crystal  system  theory  remark  smallest-magnitude principal value of the ⁹¹Zr hyperfine tensor [MHz]  ⁹¹Zr hyperfine interaction tensor eigenvalue of second-largest magnitude [MHz]  A(⁹¹Zr) principal value (largest in magnitude) [MHz]
baddeleyite (O2Zr)  vanadium substitutional on Zr, charge -2, spin 3/2, about C1 symmetry, nucleus: Zr with 7 O at 2.03 to 2.28 Å, 3.14 Å from the atom with the most spin  HSE  hardly checked against measurements for such a metal; the isotropic part is numerically unsure by about 3 MHz; the isotropic part lacks core polarization  -1.47  -1.59  -2.05